DFT results

[PBEsol] tetragonal LiSr₂AuO₄ [P4/mmm, #123]: hole effective mass (harmonic mean over directions) = 1.254 m0, VRH shear modulus G = 50.03 GPa, Hill-averaged Young's modulus = 128.0 GPa, C11 = 242.2 GPa, C12 = 55.90 GPa
[HSE06] tetragonal NbRhAl₂ [P4/mmm, #123]: mean density of states in a window of roughly ±0.2 eV centred on EF = 0.266 states/eV per atom, VRH shear modulus G = 96.37 GPa, Hill-averaged Young's modulus = 245.5 GPa, C11 = 327.1 GPa, C12 = 97.67 GPa, C13 = 134.2 GPa
[BEEF-vdW] rhombohedral Pb₃MgS₄ [R-3m, #166]: formation energy per atom = -0.81 eV/atom
[mBJ] tetragonal magnesium boron nitride [P4/mmm, #123] (remark: doubtful): hole effective mass (harmonic mean over directions) = 1.168 m0
[HSE06] tetragonal CaZnIn [I4/mmm, #139]: calculated band gap = 0.00 eV
[vdW-DF2] monoclinic GaAl₃As₂BiSb [Cm, #8]: volume = 29.5 Å^3/atom
[r2SCAN0] rhombohedral Te₂Se [R3m, #160], -3% biaxial strain in the (0001) plane: calculated lowest direct band-gap energy E_dir = 1.741 eV
[r2SCAN] tetragonal In₂BiAs [I-42d, #122]: volume = 33.1 Å^3/atom